First-principles data

| compound | symmetry | case | method | remark | result |
|---|---|---|---|---|---|
| HCO* → CH* + O* on Co/Si-terminated CoSi(100) | - | - | harmonic transition-state theory on optB88-vdW//rev-vdW-DF2 | the same calculation in rev-vdW-DF2 missed its lab check on barriers | 200 °C forward rate constant, log10(k/s⁻¹) 4.2; 300 °C forward rate constant, log10(k/s⁻¹) 5.7; 400 °C forward rate constant, log10(k/s⁻¹) 6.7; log10 of the reverse rate constant in s⁻¹ at 300 °C, per site at unit coverages 1.6 |
| Ce in place of Hf at the 180° domain wall on (100) in polar orthorhombic (Pca21) Hf0.5Zr0.5O2 | - | with the tetragonal pattern reversed and the polar layers in register, cations ordered in planes that alternate along c, charge 0, defect at (0, 0, 0) of the non-polar parent's cell, one defect per 51 Å² of wall | HSE06 on r²SCAN+rVV10 geometries | not checked against measurements | absolute energy difference between the two domains 0.001 eV |
| the reaction SiF3CH3* → SiF2CH3* + F* on Si-terminated NiSi2(111) | - | - | harmonic transition-state theory on RPBE//rev-vdW-DF2 | the reactant is unbound in this method, so this means little | 200 °C forward rate constant, log10(k/s⁻¹) -3.4; 300 °C forward rate constant, log10(k/s⁻¹) -0.7; 400 °C forward rate constant, log10(k/s⁻¹) 1.2 |
| Nb2B3 | Cmcm | r2SCAN-relaxed structure, c < a < b | r²SCAN + spin-orbit coupling + Boltzmann transport with a constant mean free path | the same calculation in r2SCAN missed its lab check | ordinary R_H at 295 K (H ∥ a, low-field limit, negative if electron-like) -0.529 ×10⁻¹⁰ m³/C; normal Hall coefficient at 295 K (low field along b, negative for n-type conduction) -0.094 ×10⁻¹⁰ m³/C; ordinary weak-field Hall coefficient at 295 K with the field along the c axis (negative for electron-like carriers) -0.725 ×10⁻¹⁰ m³/C; orientationally averaged weak-field ordinary Hall coefficient at 295 K -0.449 ×10⁻¹⁰ m³/C |